| Crystal | Case | Theory | Remark | Result |
|---|---|---|---|---|
| reaction Si(CH3)3(OCH(CH2N(CH3)2)(CH3))* → Si(CH3)2(OCH(CH2N(CH3)2)(CH3))* + CH3* on Cu(111) | - | harmonic transition-state theory on RPBE//rev-vdW-DF2 | the reactant is unbound in this method, so this means little | lg(k$_{fwd}$/s⁻¹) at 200 °C -16.6; lg(k$_{fwd}$/s⁻¹) at 300 °C -11.8; lg(k$_{fwd}$/s⁻¹) at 400 °C -8.4 |
| gaseous Sn(tBu)(NMe2)2 | name: (tert-butyl)bis(dimethylamido)tin | binary-encounter-Bethe (BEB) theory on G0W0 levels//ωB97X-D3(BJ) | not checked against measurements | electron ionization (EI) cross-section peak energy 69 eV |